Computed values

Formula  Case  Method  ¹⁴N A-tensor eigenvalue of smallest magnitude [MHz]  Principal component of A(¹⁴N) with the second-largest magnitude [MHz]  Principal ¹⁴N hyperfine coupling constant of largest magnitude [MHz]  Core-polarization contribution to the ¹⁴N isotropic hyperfine coupling constant [MHz]
beta-trisilicon tetranitride  N-on-Si antisite defect (N_Si), charge +2, spin 1/2, about Cs symmetry, nucleus: N with 2 Si at 1.72 Å, with the most spin  HSE06  -13.2  -13.7  99.0  -37.0